Calculated properties

compound  symmetry  case  functional  frequency of the lowest Γ-point optical mode (negative values denote imaginary frequencies) [cm^-1]
Al1 N2 Y1  R-3m  -  r2SCAN meta-GGA  169.9
4H-zinc sulphide  P63mc  -  PET-OMAD-S (machine-learned potential)  56.07
La3 Mg1  Pm-3m  -  MACE-MPA-0 (machine-learned potential)  31.78
Ba2AlTaO6  P4/mmm  +2% biaxial strain in the (001) plane, other dimensions held  DFT (PBEsol)  63.98